hexagonal La₂O₃ (space group P3̄m1), Zn substituting for La (Zn_La), charge +1, spin 1, about Cs symmetry, nucleus: La with 7 O at 2.35 to 2.81 Å, 2.76 Å from the atom with the most spin, mean of 2 alike | hybrid DFT (HSE06) (remark: a lower, rearranged state exists; the isotropic part lacks core polarization) | principal ¹³⁹La hyperfine coupling of smallest magnitude: -6.24 MHz | ¹³⁹La A-tensor principal component (intermediate in magnitude): -6.57 MHz | largest-magnitude principal value of the ¹³⁹La hyperfine tensor: -8.30 MHz